Computed values

| Crystal | Space group | Case | measured | Functional | Remark | Longitudinal speed of sound in a polycrystal [km/s] | Transverse speed of sound in a polycrystal [km/s] | Elastic Debye temperature [K] |
|---|---|---|---|---|---|---|---|---|
| BaSrHgGe | F-43m | on the lattice of BaSrHgSn | - | DFT-PBEsol | - | 2.715 | 1.631 | 166.3 |
| RuNi3Cu4 | Cmm2 | - | - | DFT-r2SCAN | - | 5.429 | 2.700 | 399.8 |
| Sc4TiAsTe2 | P2/m | - | - | DFT-HSE06 | not the ground state | 4.435 | 2.363 | 272.9 |
| B20 cobalt monosilicide | P2_13, #198 | - | Debye temperature 625 K (B20, from elastic constants) | PET-OMAD-S (machine-learned potential) | - | 7.506 | 4.181 | 632.3 |